amorphous Al2O3 with 7.2 OH per nm², reaction HCOOH → CHO2* + H*, 1.11 nm² cell, gas at 10 Pa
functional: transition-state theory on HSE06-D3(BJ)//r2SCAN+rVV10
remark: r2SCAN+rVV10 missed its lab check on sticking probabilities; includes a surface proton's move; no saddle was found; one patch of a glass that a learned potential made; the product can fall back, so it assumes a further step that takes 1 s; the slab has a lower form
log10 of the net rate per site in s⁻¹, ignoring competing reactions (150 °C): 1.8
log10 of the net rate per site in s⁻¹, ignoring competing reactions (250 °C): -1.2
log10 of the net rate per site in s⁻¹, ignoring competing reactions (350 °C): -3.1
log10 of the net rate per site in s⁻¹, ignoring competing reactions (450 °C): -4.6

clean ruthenium (0001) surface, reaction Hf(NMe2)4 → Hf(NMe2)3* + NMe2* (Hf(NMe2)4 = tetrakis(dimethylamido)hafnium) at a full inhibitor layer of ethanol (bound by EtOH → C2H5O* + ½ H2; 5.7 per nm²), 1.57 nm² cell, gas at 10 Pa
functional: transition-state theory on r2SCAN+rVV10
remark: not checked against measurements; from a constrained structure, not a true saddle; the final products' energy is unknown; the inhibitors move aside, over an unknown barrier; with estimated vibrations
log10 of the net rate per site in s⁻¹, ignoring competing reactions (150 °C): -29.3
log10 of the net rate per site in s⁻¹, ignoring competing reactions (250 °C): -25.0
log10 of the net rate per site in s⁻¹, ignoring competing reactions (350 °C): -22.0

amorphous Si₃N₄, surface groups: 4.3 NH₂/nm² + 4.3 NH/nm², reaction N-[C3H7Cl2Si]* + Ru(EtCp)2 → N-Ru(EtCp)* + [C3H7Cl2Si]EtCp (Ru(EtCp)2 = bis(ethylcyclopentadienyl)ruthenium) at a full inhibitor layer of trichloro(propyl)silane (bound by Si(nPr)Cl3 + H* → SiC3H7Cl2* + HCl; 2.6 per nm²), 1.16 nm² cell, gas at 10 Pa
functional: transition-state theory on r2SCAN+rVV10
remark: not checked against measurements; from a constrained structure, not a true saddle; its edge-sharing tetrahedra may be unusually reactive; one patch of a glass that a learned potential made; the final products' energy is unknown; the slab has a lower form; with estimated vibrations
log10 of the net rate per site in s⁻¹, ignoring competing reactions (150 °C): -66.2
log10 of the net rate per site in s⁻¹, ignoring competing reactions (250 °C): -53.8
log10 of the net rate per site in s⁻¹, ignoring competing reactions (350 °C): -45.4

a-SiO₂ with a surface OH coverage of 4.1 per nm², reaction [C2H5O]* + MoF6 → F* + [C2H5O]MoF5 at a full inhibitor layer of ethanol (bound by EtOH + OH* → C2H5O* + H2O; 3.4 per nm²), 1.45 nm² cell, gas at 10 Pa
functional: transition-state theory on HSE06-D3(BJ)//r2SCAN+rVV10
remark: not checked against measurements; one patch of a glass that a learned potential made; the slab has a lower form; with estimated vibrations
log10 of the net rate per site in s⁻¹, ignoring competing reactions (250 °C): -7.1
log10 of the net rate per site in s⁻¹, ignoring competing reactions (400 °C): -5.5
log10 of the net rate per site in s⁻¹, ignoring competing reactions (550 °C): -4.5